Calculated properties

Mg$_{3}$Sc$_{2}$Ru in P4/mmm / MACE-MPA-0 (machine-learned potential) / lowest Γ-point phonon frequency excluding acoustic modes (imaginary reported as negative) 90.84 1/cm
C$_{6}$N$_{6}$O$_{3}$ in P6$_{3}$/m / HSE06+D3(BJ) / lowest Γ-point phonon frequency excluding acoustic modes (imaginary reported as negative) 57.48 1/cm
Cs$_{4}$Cd$_{2}$SnSi in Amm2, lattice fixed to that of Cs$_{4}$Zn$_{2}$SnSi / LC-ωPBE+SOC / lowest Γ-point phonon frequency excluding acoustic modes (imaginary reported as negative) 37.27 1/cm
Ni3In in Pm-3m, -2.4% uniaxial strain along [001] / MACE-MPA-0 (machine-learned potential) / lowest Γ-point phonon frequency excluding acoustic modes (imaginary reported as negative) 115.8 1/cm
Hg$_{2}$Ge$_{2}$P$_{3}$Bi in C2 / r²SCAN / lowest Γ-point phonon frequency excluding acoustic modes (imaginary reported as negative) 22.26 1/cm
HfCoZn in Cmcm, under uniaxial strain of -0.75% in the [100] direction / GGA-PBEsol / lowest Γ-point phonon frequency excluding acoustic modes (imaginary reported as negative) 122.3 1/cm
RhPt$_{2}$Al$_{2}$ in P$\bar{3}$m1 / SevenNet-l3i5 (machine-learned potential) / lowest Γ-point phonon frequency excluding acoustic modes (imaginary reported as negative) 104.3 1/cm
15R-ZnS in R3m, +1.6% biaxial strain in the (0001) plane / GGA-PBEsol / lowest Γ-point phonon frequency excluding acoustic modes (imaginary reported as negative) 48.63 1/cm / average high-frequency dielectric constant 6.044 / orientationally averaged refractive index in the long-wavelength limit 2.458 / optical birefringence (extraordinary minus ordinary) -0.004; vs experiment: unstrained ZnS (phase not stated): refractive index = 2.36 (Ag-activated scintillator); unstrained ZnS (wurtzite, P63mc): size of the birefringence = 0.004 (single crystal, at 1400 nm); unstrained ZnS (zincblende, F-43m): electronic permittivity = 5.35
FeNi$_{2}$Te$_{4}$ in C2/m / SevenNet-0 (machine-learned potential) / lowest Γ-point phonon frequency excluding acoustic modes (imaginary reported as negative) 43.76 1/cm
Cd$_{2}$PbZnSTe$_{3}$ in Amm2 / LDA / lowest Γ-point phonon frequency excluding acoustic modes (imaginary reported as negative) -34.96 1/cm
MnFeGa in I4mm / GGA-PBEsol / lowest Γ-point phonon frequency excluding acoustic modes (imaginary reported as negative) 217.8 1/cm
YBO3 in Pnma / r²SCAN / lowest Γ-point phonon frequency excluding acoustic modes (imaginary reported as negative) -564.5 1/cm / average high-frequency dielectric constant 3.675 / orientationally averaged refractive index in the long-wavelength limit 1.917
TiCu2 in P6/mmm / BEEF-vdW / lowest Γ-point phonon frequency excluding acoustic modes (imaginary reported as negative) 70.28 1/cm
Mg2Hg3Se3Te2 in R3m, +3% biaxial strain in the (0001) plane / N12 / lowest Γ-point phonon frequency excluding acoustic modes (imaginary reported as negative) 13.33 1/cm
HfFe$_{5}$ in F$\bar{4}$3m, +3.6% [110] uniaxial strain, lateral dimensions fixed / PET-OMat-S (machine-learned potential) / lowest Γ-point phonon frequency excluding acoustic modes (imaginary reported as negative) 121.8 1/cm
Sc$_{2}$WB$_{6}$ in P6/mmm / LDA / lowest Γ-point phonon frequency excluding acoustic modes (imaginary reported as negative) 237.2 1/cm